{"compound": "rhombohedral LiScTe2", "space_group": "R-3m, rhombohedral", "system": "temperature: 600, bands: hse06, carriers: electrons, doping: 19", "method": "AMSET without the carriers' screening of phonons (r²SCAN's bands fitted to HSE06's, with spin-orbit coupling)", "mobility of electrons at 600 K by AMSET [cm²/(V s)]": 18, "mobility of electrons at 600 K by AMSET along the second-best axis [cm²/(V s)]": 21, "share of polar phonons in the pure crystal's scattering of electrons at 600 K [%]": 98, "rate at which polar phonons scatter electrons in the pure crystal at 600 K [per ps]": 182.8, "mobility with 10¹⁹ electrons per cm³ at 600 K by AMSET [cm²/(V s)]": 17, "conductivity with 10¹⁹ electrons per cm³ at 600 K by AMSET [S/cm]": 27}